low quartz (silicon(IV) oxide), Pt interstitial, charge 0, atom: O with 2 Si at 1.67 to 1.68 Å and 1 Pt at 2.07 Å, 2.1 Å from the defect; r²SCAN; Bader charge of O (ground state): -1.53 e; change in the Bader charge of O (from the perfect crystal): 0.09 e